Simulation summary

When TiVGe2Si2 (space group C2) is calculated with r2SCAN, the calculated density is 5.869 g cm⁻³, the average distance from each atom to its closest neighbor is 2.535 Å, the unit-cell edge length a is 4.782 Å, the unit cell dimension b is 8.316 Å, the cell parameter along the c axis is 4.890 Å and the lattice parameter β (conventional cell) is 119.1 °.

We ran r2SCAN on Ti6Al3C2N (space group Cm) and found that its calculated density is 4.136 g cm⁻³, its average distance from each atom to its closest neighbor is 2.275 Å, its unit-cell edge length a is 5.241 Å, its unit cell dimension b is 9.080 Å, its cell parameter along the c axis is 7.073 Å and its lattice parameter β (conventional cell) is 104.3 °.

When La2Ir3Ge (space group R-3m) is calculated with r2SCAN, the calculated density is 13.41 g cm⁻³, the average distance from each atom to its closest neighbor is 2.759 Å, the unit-cell edge length a is 5.692 Å, the cell parameter along the c axis is 12.27 Å and the average distance from the Ir site to its 12 nearest neighbors is 2.970 Å.

We ran r2SCAN on Mo3IrRuAl3 (space group P3m1) and found that its calculated density is 8.815 g cm⁻³, its average distance from each atom to its closest neighbor is 2.525 Å, its unit-cell edge length a is 4.269 Å, its cell parameter along the c axis is 7.901 Å and its average distance from the Ru site to its 8 nearest neighbors is 2.583 Å.